Calculations on SnGa2Co6Mn3 (P-3m1) with DFT-PBEsol yield a density of states within about 0.4 eV of the Fermi level of 0.551 states/eV per atom and a largest spin moment on one atom of 2.853 μB.

Calculations on hexagonal MnPtGa (P63/mmc) (no spin) with DFT-r2SCAN yield a density of states within about 0.4 eV of the Fermi level of 1.591 states/eV per atom and an energy relative to the ferromagnetic start of 2170 meV per Mn atom.

With DFT-PBEsol, we obtain for Al5GaZr6 (C2/m) a density of states within about 0.4 eV of the Fermi level of 0.706 states/eV per atom.

With DFT-PBE, we obtain for Sn2Au3Pd (C2/m) (+0.75% biaxial strain in the (001) plane) a density of states within about 0.4 eV of the Fermi level of 0.388 states/eV per atom, an energy relative to the unstrained cell of 0.393 meV/atom and a mean in-plane stress, positive in tension of 0.388 GPa.

With LAK, we obtain for TaNb4VN6 (P-6) a density of states within about 0.4 eV of the Fermi level of 0.180 states/eV per atom.

Calculations on ScB2As3 (P-3m1) (at 4.5 GPa) with PBEsol+SOC yield a density of states within about 0.4 eV of the Fermi level of 0.500 states/eV per atom.

With DFT-PBE, we obtain for HgInO (Cmme) a density of states within about 0.4 eV of the Fermi level of 0.423 states/eV per atom.

With DFT-PBEsol, we obtain for Pd2Ge (Pnma) a density of states within about 0.4 eV of the Fermi level of 0.226 states/eV per atom.